First-principles data

We ran HSE06 on MgCd2ZnS4 in I-4 and found that its computed minimum direct band gap is 2.94 eV. We ran r2SCAN on Ba$_{2}$AuIn$_{5}$ in Cmcm, no. 63 and found that its r2SCAN superconducting coherence length in the clean limit is 2210 nm, its clean-limit London penetration depth (r2SCAN) is 85 nm, its λ⟨ω²⟩ (r2SCAN) is 32 meV², its ω$_{log}$ (r2SCAN) is 6.7 meV and its defect-free depairing current density j$_{dp}$ is 0.64 MA/cm². When HoSe$_{2}$ in P4/nmm, no. 129 is calculated with r²SCAN+rVV10, from the optical spectrum, the intraband plasma energy ħω_p is 5.54 eV. When AlSnF$_{5}$ in Immm, no. 71 is calculated with a fit to the RPA's screening (on r²SCAN's bands), the screening wave vector is 1.31 Å⁻¹. When MoRe$_{3}$ in Fm$\bar{3}$m, no. 225 is calculated with r2SCAN, the bulk modulus B is 354 GPa. When Y3AuO in Pnma is calculated with r²SCAN+rVV10, the total magnetic moment per atom is 0.00 μ_B/atom. We ran r²SCANh on YScN$_{2}$ in R$\bar{3}$m, no. 166 and found that its computed E$_{gap}$ is 0.97 eV. When Cd2GeSe4 in I-42m is calculated with Boltzmann equation in r²SCAN, the wave-like tunneling fraction of the lattice thermal conductivity at 300 K from the Boltzmann transport equation with r2SCAN is 2.23 %, the ratio of κ$_{L}$ in the most conductive direction to that in the least conductive at 300 K (Boltzmann transport, r²SCAN) is 1.50, the minimum principal component of κ$_{ph}$(300 K) from the BTE at the r²SCAN level is 2.46 W m-1 K-1, the mean relative phonon linewidth at 300 K (BTE, r2SCAN) is 2.06 % and the r2SCAN direction-averaged lattice thermal conductivity κ$_{L}$ at 300 K is 2.87 W m-1 K-1. When Ba$_{3}$BP$_{3}$O$_{12}$ in Ibca, no. 73 is calculated with PBE0, the ε(0) is 9.8. When RbLaSe$_{4}$ in P4/nbm, no. 125 is calculated with r2SCAN, the ε$_{∞}$ (r2SCAN) is 6.10. We ran r2SCAN on the (310) AgTe$_{3}$ surface in Im$\bar{3}$m, no. 229 (remark: perhaps lowered by a distortion) and found that its surface energy γ is 0.22 J/m^2. When Mo$_{2}$SbAs$_{3}$O$_{12}$ in Pm, no. 6 is calculated with strained cells' stresses (r²SCAN), the longitudinal modulus M passed to AMSET is 90 GPa.